Calculated properties

Within PBEsol, Tl3AsSeS2 [Cm] (remark: doubtful: it includes the strain energy of another functional's geometry) is found to have a ΔE_mix vs. R3m Tl3AsS3 and R3m Tl3AsSe3 of 1.744 meV/atom.
Within HSE06, Tl3AsSe2S [Cm] (remark: doubtful: it includes the strain energy of another functional's geometry) is found to have a ΔE_mix vs. R3m Tl3AsS3 and R3m Tl3AsSe3 of 0.142 meV/atom.